GGA-PBE gives a (010)-oriented surface of Be3ZnO4 (space group Amm2) (10.2 Å film) a specific surface energy of 3.2 J/m².
MACE-MPA-0 (machine-learned potential) gives a (11-20)-oriented surface of In2GaAs3 (space group P3m1) (6.3 Å film) a specific surface energy of 0.5 J/m².
PET-OMat-S (machine-learned potential) predicts that a (010)-oriented surface of Pd2Pt4Ge3 (space group Amm2) (5.8 Å film) has a specific surface energy of 1.2 J/m².
GGA-PBE predicts that a (100)-oriented surface of Sr2ZrSnO6 (space group I4/m) (8.7 Å film) has a specific surface energy of 1.1 J/m².
r2SCAN meta-GGA predicts that a (10-10)-oriented surface of 4H-zinc(II) selenide (space group P6_3mc) (10.3 Å film) has a specific surface energy of 0.5 J/m². Measurements on ZnSe (F-43m) find a surface energy of 0.6 J/m² ((110) face, fracture energy, fracture experiments).
PET-MAD-S 1.6 (machine-learned potential) gives the (010) surface of Ge2BiSbTe5 (space group Cm) (12.1 Å film) a specific surface energy of 0.1 J/m².
GGA-PBE predicts that a (111)-oriented surface of AuCu3-type LaPd3 (12.2 Å film) has a specific surface energy of 1.1 J/m².
PET-OMat-S (machine-learned potential) predicts that a (100)-oriented surface of ordered Ga0.8Al0.2P0.8As0.2 (space group Imm2) (5.8 Å film) has a specific surface energy of 0.8 J/m².
DFT-LDA gives the (11-20) surface of MnCo (space group P-6m2) (4.9 Å film) (remark: doubtful: it includes the strain energy of another functional's geometry) a specific surface energy of 4.0 J/m².
GGA-PBEsol gives the (110) surface of zinc-blende ZnS (space group F-43m) (11.4 Å film) a specific surface energy of 0.5 J/m².
DFT-LDA gives a (110)-oriented surface of zincblende gallium(III) antimonide (4.3 Å film) a specific surface energy of 0.6 J/m².
GGA-PBE gives a (11-20)-oriented surface of zinc tin nitride (ZnSnN2) (space group P-6m2) (7.3 Å film) (remark: doubtful: it includes the strain energy of another functional's geometry) a specific surface energy of 0.8 J/m².